First-principles data

We ran rev-vdW-DF2 on an interstitial B atom beneath the Rh(111) surface (1.8 B nm⁻², minimum-energy site for 2.15 Å ≤ depth ≤ 4.3 Å) and found that its B z-coordinate relative to the top atoms of the clean slab (positive towards vacuum) is -3.21 Å, its shortest B–Rh distance is 2.03 Å and its Bader charge on B is 0.35 e.